Computed values

Within PBEsol, B substituting for C in a sheet of C (under +2% of biaxial strain in its plane, 3.12% B) (remark: doubtful: the moment doesn't fit the electron count, so bands are partly filled on this k-mesh) is found to have a net spin moment of the cell of 0.556 μB and a largest spin moment on one atom of 0.019 μB. Zr on the Bi site (ZrBi) in BiNa3O4 in P2/c (1 out of 4) was studied in PBEsol, where its net spin moment of the cell equals 0.999 μB and its largest spin moment on one atom equals 0.195 μB. Within PBEsol, the neutral Mg vacancy (VMg) in ordered Mg0.5Cd0.5Se in I-42d (simulation box of 32 atoms) (remark: doubtful: the moment doesn't fit the electron count, so bands are partly filled on this k-mesh) is found to have a net spin moment of the cell of 0.590 μB and a largest spin moment on one atom of 0.060 μB. A neutral Ga vacancy (site 2 of 2) in In2Ga2S3Se in P3m1 (32-atom cell) was studied in PBE+D3(BJ) (remark: doubtful: the moment doesn't fit the electron count, so bands are partly filled on this k-mesh), where its net spin moment of the cell equals 0.560 μB and its largest spin moment on one atom equals 0.047 μB. Within r²SCAN, Sn substituting for As in K3Li3PAs in R3m (1 in 4) is found to have a net spin moment of the cell of 1 μB and a largest spin moment on one atom of 0.385 μB. Within r²SCAN+rVV10, Sb on the Te site (SbTe) in Cd3SSeTe in P3m1 (ε_biaxial = -1.5%, strain plane (0001) in the ordered-cell basis, doping level 1/4) (remark: doubtful: the moment doesn't fit the electron count, so bands are partly filled on this k-mesh) is found to have a net spin moment of the cell of 0.556 μB and a largest spin moment on one atom of 0.138 μB. The neutral Si vacancy (VSi) (next to 2 Ge and 2 Si) in ordered Si0.5Ge0.5 in Pmc21 (simulation box of 24 atoms) was studied in LDA, where its net spin moment of the cell equals 0.000 μB and its largest spin moment on one atom equals 0.000 μB. The neutral Zn vacancy (VZn) (next to 3 S and 1 Se) in Zn3SSeTe in P3m1 (simulation box of 36 atoms) was studied in PBE (remark: doubtful: the moment doesn't fit the electron count, so bands are partly filled on this k-mesh), where its net spin moment of the cell equals 0.686 μB and its largest spin moment on one atom equals 0.084 μB. Within PBE, the neutral Ga vacancy (VGa) (site 4 of 4) in Al3Ga4As7 in Cm (simulation box of 42 atoms) (remark: doubtful) is found to have a net spin moment of the cell of 0.992 μB. Within PBE, P on the Si site (PSi) in 2H-silicon carbide in P63mc (x_P = 4.17%) (remark: doubtful) is found to have a net spin moment of the cell of 0.406 μB and a largest spin moment on one atom of 0.005 μB. Within PBE+D3(BJ), Sn on the Al site (SnAl) (next to 2 P and 2 Sb) in Al3PSb2 in Cm (1 out of 15) (remark: doubtful) is found to have a net spin moment of the cell of 0.250 μB and a largest spin moment on one atom of 0.048 μB. Within BLYP, Hf on the Ta site (HfTa) in tantalum pentoxide in Pbam (1 out of 8) (remark: doubtful) is found to have a net spin moment of the cell of 0.001 μB and a largest spin moment on one atom of 0.000 μB. Within r²SCAN, Bi on the Te site (BiTe) in NiAs-type magnesium telluride (1 out of 24) is found to have a net spin moment of the cell of 1 μB and a largest spin moment on one atom of 0.208 μB. Within PBE, N on the O site (NO) (next to 1 Mg and 3 Zn) in ordered Mg0.5Zn0.5O in P3m1 (doped with 5.56% nitrogen and biaxially strained by +2.4% in the (0001) plane) is found to have a net spin moment of the cell of 1 μB and a largest spin moment on one atom of 0.450 μB. Neutral interstitial F (F_{i}) in Ge2BiSbTe5 in Cm (simulation box of 36 atoms) was studied in PBEsol, where its net spin moment of the cell equals 0.933 μB and its largest spin moment on one atom equals 0.110 μB. A neutral In vacancy (site 2 of 2) in InAl2N3 in Cm (36-atom cell) was studied in vdW-DF-cx, where its net spin moment of the cell equals 3 μB and its largest spin moment on one atom equals 0.630 μB. Within r²SCAN, P substituting for O in ilmenite-type LiAsO3 in R-3 (1 in 24) is found to have a net spin moment of the cell of 1 μB and a largest spin moment on one atom of 0.401 μB. N substituting for O (site 8 of 8) in MgZn7O8 in P3m1 (4.17% N) was studied in PBEsol (remark: doubtful: the moment doesn't fit the electron count, so bands are partly filled on this k-mesh), where its net spin moment of the cell equals 0.750 μB and its largest spin moment on one atom equals 0.248 μB. S on the N site (SN) (site 2 of 2) in beta-silicon nitride (1 out of 16) was studied in LAK, where its net spin moment of the cell equals 1 μB and its largest spin moment on one atom equals 0.101 μB. Pb substituting for In in Rb3InS3 in C2/m (1 in 4) was studied in PBE, where its net spin moment of the cell equals 1 μB and its largest spin moment on one atom equals 0.244 μB. Sn on the Ga site (SnGa) in a sheet of gallium selenide (1 out of 18) was studied in PBE (remark: doubtful: the moment doesn't fit the electron count, so bands are partly filled on this k-mesh), where its net spin moment of the cell equals 0.500 μB and its largest spin moment on one atom equals 0.056 μB. Lu on the Ca site (LuCa) in cesium calcium chloride in Cmmm (ε_biaxial = -1.5%, strain plane (110) in the ordered-cell basis, doping level 1/6) was studied in PBE (remark: doubtful: the moment doesn't fit the electron count, so bands are partly filled on this k-mesh), where its net spin moment of the cell equals 0.664 μB and its largest spin moment on one atom equals 0.158 μB. A neutral Mn vacancy in Na2Mn2AsSb in P4mm (24-atom cell) was studied in PBEsol (remark: doubtful: the moment doesn't fit the electron count, so bands are partly filled on this k-mesh), where its net spin moment of the cell equals 3.172 μB and its largest spin moment on one atom equals 3.379 μB. Ti on the vanadium site (Ti_{V}) in V2MnK2O7 in P-421m (1 out of 4) was studied in PBEsol, where its net spin moment of the cell equals 9 μB and its largest spin moment on one atom equals 4.093 μB.